Ti3Pd (Pm-3n): theory against experiment

### Lattice constant a
| source | value | notes |
|---|---|---|
| DFT-r2SCAN | 5.041 Å | calculated |
| measured | 5.055 Å | A15 |